Calculated properties

## Zr$_6$Tl$_2$O (Fm$\bar{3}$m, cubic)
HSE results
calculated E$_{gap}$: 0.2 eV

## barium titanate (Amm2, orthorhombic), Cu$_{\mathrm{i}}$
r²SCAN, against HSE06's band edges results
trap depth of the deepest defect level, relative to the nearest band edge: 1.38 eV

## chalcopyrite BeSiAs$_2$ (I$\bar{4}$2d, tetragonal)
r²SCAN+rVV10 results
shear modulus μ: 64 GPa
Young's modulus E: 154 GPa

## Zr$_2$TiN$_3$ (Immm, orthorhombic), neutral Vac$_{\mathrm{N}}$, N-rich
r²SCAN results
formation enthalpy: 3.4 eV